crystal & case & theory & remark & result \\
\hline
decomposition of chemisorbed or physisorbed CH$_{2}$NH to surface-bound CHNH and H on Hf/N-terminated HfN(100) & - & rev-vdW-DF2 & the program warned about an electronic state & transition-state C–H bond length for the bond being broken 1.71 angstrom; magnitude of the TS imaginary frequency with the slab atoms held fixed 673 1/cm; Bader charge on the adsorbate in the transition state (net) -1.14 e; ΔE$_{ZPE}$‡ for the forward reaction -0.12 eV \\
La-for-Hf substitution in a metal-insulator-metal structure of monoclinic HfO$_{2}$(010) with W(110) contacts and 5.6 nm⁻² of excess O & N = 9.4×10¹³ cm⁻², m-HfO$_{2}$ site coordinated to 7 O, 10.6 Å from the electrode's outermost plane at interface 2 & LAK & one site in one model; includes a wider rearrangement of the stack; not checked against measurements & ΔE$_{form}$ (Fermi level of the electrode, dhcp La and hcp Hf reference phases) 1.62 eV \\
a-In$_{2}$O$_{3}$ & O atom (bonded to 4 In; 2.59 Å from the defect) at an O vacancy (charge +2; the missing O was bonded to 4 In; nearest metals In at 2.5 Å, In at 2.6 Å, In at 2.6 Å, In at 2.8 Å and In at 3.3 Å) & DFT-r2SCAN & not checked against measurements; a learned potential made the glass; without the cell's charged background, about 0.2 eV higher per unit of positive charge; with the core hole its sign may differ & initial-state ΔBE(O 1s) vs. the O mean in the defect-free film 0.31 eV; initial-state O 1s core-level binding energy shift relative to the same atom in the defect-free structure 0.06 eV \\
perovskite phase of SrTiO$_{3}$ & (111) film clamped to the lattice of LaNiO3, space group C2/m, pseudocubic axes a ≤ b ≤ c & r2SCAN+rVV10 & this method missed its lab check; r2SCAN+rVV10 missed a lab check of how strain shifts anatase's soft mode; omits the quantum motion that keeps real SrTiO3 non-polar & soft-mode frequency (E ∥ a) 84 1/cm; b-axis soft-mode frequency 84 1/cm; soft-mode frequency along the c axis 84 1/cm; relative contribution of the soft mode to the lattice dielectric constant along a 0.58; soft-mode fraction of the ionic dielectric constant along b 0.50; soft-mode fraction of the ionic dielectric constant along c 0.50 \\